[DFT (LDA)] Al1 As3 Ga4 N2 in C2, no. 5: computed band gap = 0.46 eV
[DFT (LDA)] TaWTiRu in F-43m, on the lattice of TaWMoRu: lowest optical phonon at the zone centre (negative if imaginary) = 157.9 cm⁻¹